Computed values

gaseous W(C6H6), name: (benzene)tungsten by ωB97M-V//ωB97X-D3(BJ) (remark: a ground state's spin is unsure) => W 6s character of the orbital vacated on vertical ionization 83 %, proportion of the orbital vacated on vertical ionisation lying outside the occupied shells of the free atoms 11 %, √⟨r²⟩ of the orbital emptied upon vertical ionization 2.0 Å